## FeGa4Al in I4/mcm, In substituting for Al, 1 in 4
PET-OMat-S (machine-learned potential) results
substitution energy E_sub: 0.93 eV

## YCo2P2 in P-3m1, Bi-on-P substitution (Bi_P), 1 in 12
r2SCAN+SOC results
remark: doubtful: it includes the strain energy of another functional's geometry
substitution energy E_sub: 3.28 eV

## La2Zr2GeO9 in C2/m, P-on-O substitution (P_O) (site 3 of 7), 1 in 18
PBEsol results
substitution energy E_sub: 5.50 eV

## Zr5Sb3As in P63/mcm, In substituting for Sb, 1 in 12
HSE06 results
substitution energy E_sub: 0.42 eV

## Sn2Sb2STe4 in P-3m1, Se-on-Te substitution (Se_Te) (6-fold site), 1 in 16
MACE-MPA-0 (machine-learned potential) results
remark: doubtful: it includes the strain energy of another functional's geometry
substitution energy E_sub: -0.19 eV

## AgZnGa in P3m1, Ge-on-Ga substitution (Ge_Ga), 1 in 9
r2SCAN+SOC results
remark: doubtful
substitution energy E_sub: 0.48 eV

## TiS3 in P21/m, La substituting for Ti, 1 in 8
LDA results
remark: doubtful: it includes the strain energy of another functional's geometry
substitution energy E_sub: 0.21 eV

## TiP2O6F2 in P-3, Si substituting for P, 1 in 6
r2SCAN+D3(BJ) results
substitution energy E_sub: 1.09 eV

## TiPt2Se3Te3 in P3m1, Br-on-Te substitution (Br_Te) (site 3 of 3), 1 in 12
r2SCAN+D3(BJ) results
substitution energy E_sub: 0.13 eV

## La2NiZn3 in Pmm2, Ga-on-Zn substitution (Ga_Zn) (next to 1 Ni and 2 Zn), 1 in 12
r2SCAN+SOC results
substitution energy E_sub: -0.59 eV

## NbWV2O8 in Cm, N substituting for O (site 4 of 8), 1 in 24
LDA results
remark: doubtful: it includes the strain energy of another functional's geometry
substitution energy E_sub: 2.08 eV

## TaNbVC2 in R3m, B-on-C substitution (B_C) (next to 3 Ta and 3 V), 1 in 14
HSE06 results
substitution energy E_sub: -0.08 eV

## tantalum digermanide in P3212, Ga-on-Ge substitution (Ga_Ge), 1 in 18
PBEsol results
substitution energy E_sub: -0.12 eV

## CoPt4Ni4 in I4/mmm, Fe substituting for Ni, 1 in 12
PET-OMat-S (machine-learned potential) results
substitution energy E_sub: -0.49 eV

## In2GaPAs2 in Pm, Sn-on-As substitution (Sn_As) (site 4 of 4), 1 in 8
LDA results
remark: doubtful: it includes the strain energy of another functional's geometry
substitution energy E_sub: 1.35 eV

## double perovskite strontium aluminum tantalate in Fm-3m, Mo-on-Al substitution (Mo_Al), 1 in 4
r2SCAN results
substitution energy E_sub: 4.59 eV

## Ag2CuAlSe4 in I-4, Mg substituting for Cu, 1 in 4
r2SCAN results
substitution energy E_sub: -2.49 eV

## Sc6GeSe2S3 in C2/m, Hf-on-Sc substitution (Hf_Sc) (site 2 of 2), 1 in 18
r2SCAN+rVV10 results
remark: doubtful: it includes the strain energy of another functional's geometry
substitution energy E_sub: 1.44 eV

## Al6Ge5 in R-3c, Si-on-Al substitution (Si_Al), 1 in 24
r2SCAN results
remark: doubtful
substitution energy E_sub: 1.27 eV

## T′-La2CuO4 in I4/mmm, V substituting for Cu, 1 in 5
optB88-vdW results
remark: doubtful: it includes the strain energy of another functional's geometry
substitution energy E_sub: -3.90 eV

## BaNi2Al9 in P6/mmm, Zn-on-Ni substitution (Zn_Ni), 1 in 4
TM results
remark: doubtful: it includes the strain energy of another functional's geometry
substitution energy E_sub: 2.73 eV

## Sr2MgTeO6 in C2/m, Se-on-O substitution (Se_O) (5-fold site), 1 in 24
PBEsol+D3(BJ) results
remark: doubtful: it includes the strain energy of another functional's geometry
substitution energy E_sub: 5.45 eV

## Sn5Ge3Si4 in Pm, Bi-on-Sn substitution (Bi_Sn) (site 5 of 5), 1 in 10
r2SCAN+rVV10+SOC results
remark: doubtful: it includes the strain energy of another functional's geometry
substitution energy E_sub: 0.90 eV

## WC-type molybdenum monocarbide, Pd-on-Mo substitution (Pd_Mo), 1 in 18
SOGGA results
substitution energy E_sub: 3.31 eV

## NiAs-type AlP in P63/mmc, Ti substituting for Al, 1 in 18
r2SCAN results
substitution energy E_sub: -1.36 eV

## Ti3Mn8Al in P3m1, Zr-on-Ti substitution (Zr_Ti) (next to 3 Al, 12 Mn and 1 Ti), 1 in 9
r2SCAN results
substitution energy E_sub: 0.42 eV

## Ba4OBr6 in P63mc, Sr-on-Ba substitution (Sr_Ba) (10-fold site), 1 in 16
HSE06 results
substitution energy E_sub: 0.38 eV

## Sr2ScSbO6 in C2/m, Sn-on-Sb substitution (Sn_Sb), 1 in 4
r2SCAN results
remark: doubtful
substitution energy E_sub: 1.96 eV

## V3C2 in Cmcm, Ti-on-vanadium substitution (Ti_V) (4-fold site), 1 in 18
r2SCAN results
substitution energy E_sub: -0.11 eV

## V3Mo4 in R-3, Hf-on-Mo substitution (Hf_Mo) (next to 2 Mo and 6 V), 1 in 16
r2SCAN results
substitution energy E_sub: 0.78 eV

## Ba2Au3Zn4Sn in C222, Cd-on-Zn substitution (Cd_Zn) (site 2 of 3), 1 in 12
PBEsol results
substitution energy E_sub: 0.09 eV

## Ag2ZnF5 in Cc, Hg-on-Zn substitution (Hg_Zn), 1 in 4
PBEsol results
substitution energy E_sub: 2.58 eV